La2RuZn3 in R-3m, neutral La-on-Ru antisite, 24-atom cell | r²SCAN | density of states within about 0.4 eV of the Fermi level: 0.671 states/eV per atom
FrPbSb in C2/m | r²SCAN | density of states within about 0.4 eV of the Fermi level: 0.180 states/eV per atom